Relaxed structures from a DFT study of Si on Hf's site near the interface of amorphous HfO2 on amorphous InGaZn4O7

They can include metastable forms and reference structures, such as a clean host or a free molecule. Learned potentials proposed many of the starting structures, and made any amorphous part.

A periodic cell (Ga22Hf79In22O314SiZn88, charge +2), relaxed in HSE06:
526
Lattice="11 11 0 -11 11 0 0 0 26.5684" pbc="T T T"
O 4.391 8.609 0.117
O -6.641 8.634 0.155
O -0.12 18.126 0.535
O 2.966 6.494 0.605
O -0.038 7.121 0.566
O 2.89 17.512 0.707
In 1.519 13.49 0.845
In 1.48 2.533 0.856
O -4.253 8.973 0.924
O 6.769 8.977 0.898
O -1.289 9.496 0.87
O -1.287 20.525 0.86
Zn 0.18 10.776 1.03
Zn -3.673 7.107 1.14
Zn -3.67 18.108 1.062
Zn 0.174 21.804 1.055
O -4.832 16.538 1.24
O -4.851 5.55 1.347
Zn 2.865 8.373 1.422
Zn -5.093 12.807 1.42
Zn 5.886 12.778 1.426
O 1.345 4.498 1.473
Zn -8.159 8.394 1.501
O -5.841 10.999 1.512
O 5.134 10.966 1.509
O 1.29 15.451 1.463
O 1.847 9.947 1.561
O -9.154 9.985 1.586
In -3.021 10.504 1.557
In 7.979 10.514 1.566
Zn 4.429 6.023 1.934
O -0.118 1.604 2.019
O -0.099 12.573 1.991
Zn 4.41 17.053 1.993
Zn -0.814 7.928 2.207
Zn 3.311 11.043 2.215
Zn -7.672 11.085 2.195
O -3.158 12.437 2.238
Zn -0.84 18.956 2.172
O 7.831 12.431 2.284
Zn -5.469 9.158 2.523
Zn 5.538 9.159 2.497
O -8.362 12.887 2.475
O 2.648 12.863 2.481
O -5.584 14.246 2.577
O 5.434 14.196 2.628
O -2.077 15.118 2.623
Zn -4.058 15.382 2.634
O -2.1 4.127 2.692
Zn -4.079 4.369 2.724
Ga -1.667 13.358 2.712
O -2.575 18.232 2.745
Ga -1.69 2.366 2.762
O -2.558 7.244 2.79
O 4.241 7.808 2.846
O -6.77 7.819 2.904
Zn 1.496 5.179 3.227
Zn 1.492 16.169 3.204
O 3.484 5.426 3.593
O -3.933 9.96 3.564
O 7.045 9.958 3.576
O 3.467 16.414 3.621
O 0.128 17.515 3.636
Zn 0.996 1.853 3.727
O 0.132 6.5 3.682
Zn 1.002 12.845 3.722
In -7.242 14.221 3.729
In 3.757 14.207 3.75
O -0.711 9.161 3.914
O -0.754 20.173 3.925
O -6.995 10.575 4.035
In -1.944 5.705 4.133
O 4.003 10.575 4.058
In -1.918 16.682 4.073
O 1.752 3.532 4.443
Zn 8.199 8.626 4.359
Zn -2.766 8.685 4.437
Zn -5.19 11.21 4.411
Zn 5.793 11.236 4.432
O 1.747 14.526 4.424
O -1.038 1.883 4.5
O -1.015 12.88 4.456
O -3.891 4.875 4.648
Ga 3.644 7.066 4.565
O 2.214 8.362 4.61
O -3.868 15.868 4.561
Ga 3.621 18.033 4.629
O 2.19 19.344 4.604
Zn -0.826 10.944 4.688
Zn 10.117 10.947 4.727
Ga 0.429 7.95 4.787
Ga 0.401 18.952 4.765
O -5.955 13.06 5.017
O -9.718 11.306 5.103
O 1.292 11.302 5.123
O 5.016 13.08 5.084
Ga -8.265 10.026 5.172
Ga 2.755 10.033 5.223
Zn -4.598 14.353 5.422
Zn 6.374 14.368 5.519
O -2.684 18.175 5.625
O -2.697 7.197 5.673
O -5.945 7.373 5.724
O 5.08 7.4 5.665
O -0.918 15.942 5.819
Zn 1.055 4.679 5.913
O -0.945 4.955 5.873
Zn 1.076 15.655 5.906
Zn -4.442 17.145 5.998
Zn -1.433 3.056 6.104
Zn -4.455 6.149 6.098
O -2.079 10.433 6.065
Zn -1.398 14.046 6.063
O 2.384 6.095 6.233
O 8.919 10.469 6.163
O 2.392 17.067 6.254
O -4.947 10.825 6.406
O 6.017 10.873 6.423
O 0.105 7.953 6.591
O 0.096 18.935 6.576
Ga 1.204 1.336 6.661
Zn 5.389 8.99 6.724
Zn -6.296 12.27 6.743
Ga 1.212 12.308 6.7
O -3.2 13.423 6.7
Zn -5.671 8.968 6.798
Zn 4.678 12.342 6.833
O 7.773 13.431 6.788
O -5.584 15.53 6.819
O 0.464 2.973 6.925
O -7.716 9.506 6.894
O 3.313 9.48 6.939
Ga -3.279 11.515 6.949
O 0.483 13.959 6.926
O 5.373 15.487 6.927
Ga 7.687 11.525 6.997
In -1.514 6.559 7.32
Zn -0.847 9.585 7.337
In -1.487 17.542 7.27
Zn 3.752 5.305 7.374
O -8.116 12.129 7.408
Zn -0.812 20.566 7.357
Zn 2.027 7.685 7.523
O 2.872 12.086 7.456
Zn 3.726 16.296 7.48
Zn 2.017 18.658 7.549
O 0.174 0.268 7.753
O 0.19 11.226 7.784
O -3.288 16.501 7.92
O -3.355 5.533 7.983
O 6.384 8.347 8.327
In -4.363 14.656 8.336
O -4.706 8.339 8.395
O -5.672 13.013 8.431
Ga -8.345 10.456 8.484
In 6.593 14.663 8.459
Ga 2.703 10.439 8.569
O 5.224 13.035 8.599
Zn 0.682 3.89 8.7
O -0.251 5.602 8.736
O -1.633 8.381 8.714
O -3.005 11.255 8.728
Zn 0.666 14.859 8.721
O -0.295 16.553 8.713
O -1.621 19.393 8.742
O 2.656 4.141 8.777
O 3.558 6.891 8.769
O 7.669 11.27 8.812
O 3.513 17.867 8.777
O 1.551 9.02 8.945
O 1.488 20.066 8.884
O 2.628 15.118 8.97
Zn -7.65 13.363 9.117
Zn 3.334 13.328 9.338
Zn 4.669 8.348 9.386
Ga 0.247 0.949 9.472
Ga 0.346 11.878 9.511
In -4.18 17.455 9.498
In -4.251 6.501 9.584
Zn -6.431 8.317 9.612
O -6.834 10.234 9.637
O 4.244 10.215 9.703
Zn 5.76 11.527 9.667
In -3.344 9.391 9.756
In 7.711 9.361 9.825
Zn -5.427 11.695 9.805
O -8.944 11.813 9.835
O -0.251 13.548 9.828
O -0.247 2.634 9.854
O 2.141 11.76 9.919
O -5.592 15.93 9.943
O 5.383 15.937 10.088
In -0.123 8.84 10.202
In -0.114 19.955 10.241
In 3.358 5.504 10.309
Zn -2.724 12.412 10.306
O -3.585 14.182 10.332
O 10.097 10.893 10.387
O 7.36 14.115 10.427
In 3.332 16.549 10.432
Ga -0.698 16.929 10.437
Ga -0.678 5.895 10.464
O -0.627 10.792 10.546
Zn 8.222 12.339 10.531
O -2.54 6.106 10.819
O 6.147 7.942 10.788
O -4.81 8.055 10.897
O -6.771 13.017 10.901
O -2.546 17.143 10.862
O -4.096 11.028 11.019
O 0.491 18.167 11.052
O 0.494 7.139 11.173
O 6.875 10.964 11.194
O 4.083 13.072 11.235
Zn -5.376 14.413 11.283
Zn 5.582 14.386 11.416
O -2.105 8.896 11.457
In -7.716 10.996 11.515
O -2.065 19.876 11.512
Zn -2.564 4.28 11.617
O -7.284 7.318 11.61
Zn -2.549 15.303 11.602
In 3.526 10.94 11.738
O -0.52 15.579 11.703
Zn -0.191 2.682 11.816
O -0.543 4.595 11.759
Zn -0.23 13.64 11.777
O 2.467 4.511 11.889
O 3.711 6.929 12.011
O -9.456 9.937 11.971
O -1.93 12.615 12.149
Zn 2.008 19.074 12.057
O 1.811 9.864 12.209
Zn -1.627 10.625 12.21
O 2.438 15.718 12.155
Zn 2.056 7.97 12.281
Zn 9.443 10.617 12.269
O 9.134 12.608 12.323
Zn -8.162 13.683 12.303
Zn -2.788 7.376 12.421
Ga 5.255 7.891 12.392
Ga -5.843 8.04 12.535
Zn 2.697 13.715 12.46
Zn -2.666 18.361 12.545
O -6.296 9.856 12.649
O 4.799 9.58 12.781
Zn -4.59 10.806 12.871
O 1.101 1.99 13.045
Zn 0.676 16.473 13.029
Zn 6.352 10.745 13.116
O 0.973 12.896 13.087
O -5.818 15.044 13.072
Zn 0.214 5.715 13.199
O 5.192 15.042 13.234
Zn 3.561 5.254 13.331
O -4.502 7.074 13.393
O -7.329 12.157 13.369
O -2.828 4.105 13.508
O 6.465 7.093 13.549
Zn 0.911 10.923 13.528
O -2.805 15.129 13.521
O -4.478 12.632 13.634
Zn -9.933 10.994 13.73
O 3.806 11.793 13.723
Ga -2.764 13.297 13.689
O 1.466 18.202 13.68
O -1.543 6.632 13.79
Zn 3.517 15.989 13.813
O 1.208 7.393 13.912
O -0.856 10.059 13.927
O 6.578 12.606 13.875
Ga 8.298 13.312 13.87
O -1.423 17.692 13.896
O -0.718 21.035 13.904
Zn -4.427 5.124 14.001
Zn -4.504 16.054 14.098
O -3.88 9.654 14.33
Zn -0.223 19.161 14.296
Zn -0.593 8.188 14.442
O 7.391 9.609 14.356
O 2.979 14.141 14.414
Zn -6.905 10.343 14.597
Hf -6.142 13.289 14.583
O 0.136 15.324 14.633
O 3.084 3.405 14.706
O -0.102 4.317 14.684
O -6.454 8.211 14.669
Hf 4.87 13.33 14.737
O -8.783 9.845 14.894
Hf 1.196 2.83 15.023
O -1.794 12.462 14.952
O 3.22 5.994 15.055
Hf 1.111 13.645 15.145
O 9.35 12.566 15.191
Zn 3.51 10.654 15.303
Hf 2.567 18.784 15.345
Hf -2.334 10.449 15.385
O 1.397 11.357 15.435
Hf -1.545 16.284 15.388
Hf -1.624 5.445 15.513
Hf -4.529 7.911 15.47
Hf 8.924 10.438 15.459
O 3.115 16.839 15.489
O -3.692 6.027 15.591
Hf 6.897 7.91 15.56
O -3.514 16.914 15.621
O -9.971 12.013 15.661
Hf 2.012 7.462 15.834
O -5.625 14.93 15.83
O -6.239 11.758 15.927
O -2.175 8.473 16.023
O 0.066 6.733 16.116
O 3.441 8.886 16.086
O 5.192 14.927 16.054
O 0.673 18.829 16.079
O -2.773 3.853 16.178
O 4.744 11.973 16.246
O -2.637 14.785 16.24
O -2.302 19.379 16.183
O -3.519 11.645 16.532
Hf 3.506 4.706 16.608
O 0.788 9.087 16.632
O 7.646 11.509 16.642
O -0.117 13.249 16.659
O -0.556 21.03 16.663
O 5.58 6.689 16.833
Si 0.665 10.736 16.826
O 2.144 14.287 16.844
O 1.841 3.545 16.884
O 6.03 9.216 16.902
Hf -9.548 10.427 16.92
O -0.986 10.833 16.941
O -5.596 6.631 17.024
O -5.062 9.177 16.97
O -8.048 8.851 17.094
Hf -2.106 13.075 17.106
Hf 8.782 13.208 17.203
Hf 3.481 15.784 17.209
O -1.121 17.045 17.193
Hf -4.298 15.764 17.35
Hf -4.329 4.827 17.379
O -1.879 6.021 17.467
O 2.923 6.609 17.511
Hf -0.852 7.825 17.631
Hf -5.163 11.138 17.65
Hf -0.67 19.042 17.559
Hf 5.904 11.18 17.69
Hf 4.545 8.071 17.81
O 1.37 11.546 18.022
O -0.794 3.595 18.094
O -9.016 11.888 18.13
Hf -6.541 8.006 18.155
O -0.889 1.088 18.337
O -3.672 13.941 18.306
O 7.284 13.917 18.322
O -6.256 15.387 18.261
O 3.008 17.385 18.414
Hf 0.919 13.522 18.454
O -0.71 14.672 18.506
O 4.95 15.345 18.531
Hf 0.867 2.448 18.57
O 0.628 20.368 18.61
O -3.373 16.958 18.735
O -2.539 8.468 18.83
O 4.535 10.001 18.75
O -6.368 9.983 18.901
O -2.131 19.732 18.929
O -0.133 9.175 19.045
O -1.249 12.204 19.013
O -3.629 5.753 19.144
O 0.11 6.505 19.11
O -3.649 11.18 19.052
O 7.389 11.267 19.127
O -5.906 12.612 19.141
O 5.111 12.582 19.229
O 2.33 14.969 19.217
Hf -1.616 5.097 19.344
Hf -1.492 16.293 19.302
O 0.249 17.902 19.331
O 2.133 3.916 19.409
O 5.502 7.555 19.641
Hf -1.856 10.278 19.639
Hf 9.282 10.694 19.601
O -5.565 7.503 19.875
Hf -6.907 14.374 19.941
Hf 4.199 14.362 20.124
Hf 7.579 7.789 20.201
Hf -3.898 13.088 20.212
Hf 1.796 16.771 20.179
Hf 1.539 5.643 20.311
Hf -3.53 7.504 20.271
O -1.854 12.393 20.304
Hf 7.131 13.016 20.35
O -2.447 3.598 20.476
O 2.301 10.565 20.547
Hf 4.293 11.037 20.473
Hf -6.671 11.079 20.511
O 0.639 13.229 20.509
O -2.506 14.881 20.536
Hf 1.084 19.901 20.459
O 0.516 2.068 20.555
O 2.515 7.559 20.569
Hf 1.062 9.029 20.613
O -8.626 10.441 20.6
O 2.646 18.627 20.808
O -0.22 4.68 20.911
O 8.887 12.133 20.929
O -0.142 15.854 20.877
O -2.067 6.433 21.04
O -5.198 14.482 20.984
O -2.102 17.586 20.965
O -0.2 21.392 21.048
O 3.531 5.135 21.146
O -7.702 12.799 21.07
O 3.34 12.787 21.123
O -0.286 10.499 21.173
O 5.874 14.46 21.178
O -2.721 9.543 21.298
O 8.234 9.557 21.272
O 3.533 16.06 21.264
O -4.871 11.591 21.385
Hf 4.598 7.329 21.509
O 6.035 11.576 21.467
Hf -1.002 13.978 21.556
Hf -1.09 2.742 21.692
Hf -6.385 7.434 21.746
O 4.623 9.441 21.722
Hf -9.433 11.857 21.838
Hf 1.53 12.008 21.83
O -6.35 9.532 21.868
O -0.079 7.958 22.073
O 6.583 7.989 22.069
O -0.07 19.026 22.076
O -4.371 8.03 22.18
O 1.326 5.888 22.385
O 1.376 16.957 22.396
O 5.699 5.856 22.531
O -3.131 13.443 22.472
Hf -0.893 17.052 22.55
Hf -0.922 5.928 22.635
O -5.267 5.919 22.67
Hf 6.477 10.044 22.668
Hf -4.506 10.094 22.701
Hf 9.8 9.851 22.827
O 7.809 13.545 22.752
Hf -4.416 15.072 22.824
O 1.56 9.66 22.902
Hf -1.158 9.788 22.902
O -0.217 12.365 22.917
O 1.684 14.21 22.926
O -0.167 1.206 22.979
O 1.753 3.287 22.974
O -9.383 9.749 22.976
Hf 3.015 4.703 23.13
Hf 6.493 15.088 23.052
Hf 2.868 15.671 23.195
O -0.744 3.952 23.319
O 3.546 7.257 23.269
O -0.749 15.051 23.259
O -2.813 16.496 23.385
O 3.547 18.323 23.447
O -2.801 5.464 23.53
Hf 1.522 7.669 23.463
O -2.744 10.853 23.544
Hf 1.517 18.751 23.47
O 8.19 10.831 23.571
O -6.353 14.479 23.571
O -8.612 12.024 23.749
O 2.41 11.961 23.719
O 4.568 14.517 23.673
O -2.18 19.186 23.686
O -2.142 8.156 23.763
Hf 7.023 7.086 24.006
Hf -3.963 7.105 24.117
O -5.287 11.607 24.181
O 5.676 11.609 24.257
Hf 0.536 2.515 24.518
O -0.044 6.714 24.537
O -4.949 8.93 24.508
O 5.968 8.89 24.452
Hf 0.435 13.527 24.527
O -0.07 17.765 24.491
Hf -3.281 12.476 24.63
O -0.237 9.656 24.744
Hf 7.736 12.482 24.667
O -0.277 20.673 24.688
O 2.457 5.703 24.831
Hf -6.937 12.905 24.827
O -3.841 14.55 24.821
Hf 1.824 10.451 24.914
Hf 4.036 12.882 24.865
Zn -1.929 15.162 24.917
O 2.415 16.676 24.913
Zn -1.904 4.078 25.019
Hf -9.177 10.464 24.952
O 7.134 14.548 25.046
O -1.479 2.07 25.142
O -1.52 13.109 25.134
O 5.561 6.103 25.166
O 2.177 8.448 25.221
O -5.451 6.137 25.287
O 2.107 19.457 25.294
Hf 3.908 7.193 25.422
Hf -7.153 7.166 25.532
O 2.326 13.921 25.546
O 2.411 2.924 25.597
Hf -1.199 19.113 25.629
Hf -1.17 8.088 25.696
O -7.348 11.038 25.721
O -0.017 4.09 25.814
O 3.611 11.022 25.761
O -0.103 15.15 25.769
O -2.873 18.03 25.834
O -2.845 7.037 25.932
O 0.828 0.893 26.035
O 0.805 11.872 26
Hf -5.473 10.185 26.084
Hf 5.521 10.19 26.066
Zn -5.098 15.403 26.17
O -3.725 11.364 26.273
O 7.235 11.392 26.328
O -5.843 13.596 26.332
Zn 5.854 15.402 26.309
Hf 1.11 5.65 26.411
O 5.014 13.616 26.419
Hf 1.038 16.648 26.44
